Calculated properties

TiMo3 in Fm-3m by r2SCAN meta-GGA => total magnetic moment per atom 0.00 Bohr magnetons per atom
NbVSb4 in Cm by r2SCAN meta-GGA => formation energy from the elements -0.20 eV/atom
ordered Sc0.75Al0.25N in Pmn2_1 by r2SCAN meta-GGA => formation energy from the elements -1.90 eV/atom
Mg3MoN4 in P1 by r2SCAN meta-GGA => cell volume per atom 10.2 Å³/atom
Cs2ErInBr2Cl4 in P4/mnc by HSE06, on r2SCAN+rVV10's cells (remark: 4f levels left out) => dE_g/d(ln V) (HSE06) 4.05 eV, dE_g/dP (HSE06) -205.8 meV per GPa
VCu2Zn in P4/mmm by r2SCAN meta-GGA => formation energy from the elements -0.06 eV/atom
RbLiS in P4/nmm by r2SCAN meta-GGA => formation energy from the elements -1.39 eV/atom
high-temperature clinoenstatite (magnesium metasilicate) in C2/c by HSE06 hybrid DFT => calculated band gap 6.58 eV; vs observed: MgSiO3 (enstatite, Pbca): band gap 8.8 eV (300 K, normal-incidence specular reflectance)